First-principles data

According to ωB97M-V//r²SCAN+rVV10, the ligand transfer F* + Zn(C2H5)2 → C2H5* + ZnF(C2H5), which hands C2H5 to a top Al atom (originally bonded to 5 F) on amorphous form of AlF3 (cell area 1.39 nm²) (remark: not checked against measurements; one site of one small amorphous model) has an energy of the most strongly bound state found (relative to the separated reactants) of -1.49 eV and a reaction energy (from the most strongly bound state found to the separated products) of 2.14 eV.
According to rev-vdW-DF2//r²SCAN+rVV10, the ligand transfer F* + GaCl3 → Cl* + GaFCl2, which hands Cl to a top Al atom (originally bonded to 2 O and 2 F) on fluorinated alpha-Al2O3(0001), 10.2 F/nm² (cell area 1.37 nm²) (remark: not checked against measurements; the starting site has a lower form) has an energy of the most strongly bound state found (relative to the separated reactants) of -0.97 eV and a reaction energy (from the most strongly bound state found to the separated products) of 1.51 eV.
At the rev-vdW-DF2//r²SCAN+rVV10 level, the ligand transfer F* + HBr → Br* + HF, which hands Br to a top Sc atom (originally bonded to 5 F) on fivefold site on the (100) surface of ScF3 (cell area 1.62 nm²) (remark: not checked against measurements) shows an energy of the most strongly bound state found (relative to the separated reactants) of -1.14 eV and a reaction energy (from the most strongly bound state found to the separated products) of 1.22 eV.
At the r²SCAN+rVV10 level, the ligand transfer F* + BCl3 → Cl* + BFCl2, which hands Cl to the added Hf atom (originally bonded to 6 F) on (100) HfF4 with one additional HfF4 unit (cell area 1.52 nm²) (remark: not checked against measurements) shows an energy of the most strongly bound state found (relative to the separated reactants) of -1.24 eV and a reaction energy (from the most strongly bound state found to the separated products) of 0.90 eV.
At the RPBE//r²SCAN+rVV10 level, the ligand transfer F* + SiCl2(CH3)2 → Cl* + SiFCl(CH3)2, which hands Cl to a top Zn atom (originally bonded to 4 F and 1 O) on fluorinated wurtzite ZnO(10-10), with 11.9 F per nm² (1.34 nm² cell) (remark: not checked against measurements; the surface is metastable, as it has a lower form) shows an energy of the most strongly bound state found (relative to the separated reactants) of -0.44 eV and a reaction energy (from the most strongly bound state found to the separated products) of -0.38 eV.
According to ωB97M-V//r²SCAN+rVV10, the ligand transfer F* + BFCl2 → Cl* + BF2Cl, which hands Cl to a top Li atom (originally bonded to 5 F) on LiF(100) (cell area 1.18 nm²) (remark: not checked against measurements) has an energy of the most strongly bound state found (relative to the separated reactants) of -1.24 eV and a reaction energy (from the most strongly bound state found to the separated products) of 0.85 eV.
According to rev-vdW-DF2//r²SCAN+rVV10, the ligand transfer F* + AlCl(CH3)2 → Cl* + AlF(CH3)2, which hands Cl to the added Zr atom (originally bonded to 6 F; already with 1 Cl in place of as many F) on β-ZrF4(100) with one extra ZrF4 unit (cell area 1.54 nm²) (remark: not checked against measurements) has an energy of the most strongly bound state found (relative to the separated reactants) of -1.46 eV and a reaction energy (from the most strongly bound state found to the separated products) of 1.72 eV.
At the r²SCAN+rVV10 level, the ligand transfer F* + CH3COCl → Cl* + CH3COF, which hands Cl to a top Ga atom (originally bonded to 3 F and 2 O) on fluorinated beta-Ga2O3(010), 11.6 F/nm² (cell area 1.37 nm²) (remark: not checked against measurements; the surface is metastable, as it has a lower form) shows an energy of the most strongly bound state found (relative to the separated reactants) of -1.63 eV.
At the HSE06-D3(BJ)//r²SCAN+rVV10 level, the ligand transfer F* + AlCl(CH3)2 → CH3* + AlFCl(CH3), which hands CH3 to the added Zn atom (originally bonded to 5 F) on ZnF2(110) with one added ZnF2 unit (1.65 nm² cell) (remark: not checked against measurements) shows an energy of the most strongly bound state found (relative to the separated reactants) of -3.40 eV.